First-principles data

Within PBE+D3(BJ), V2S3Se (space group P3m1) is found to have an atomic volume of 16.9 A^3/atom.
Ti2NbCN2 (space group Amm2) (-1% biaxial strain in the (100) plane) was studied in DFT (PBEsol), where its atomic volume equals 9.8 A^3/atom.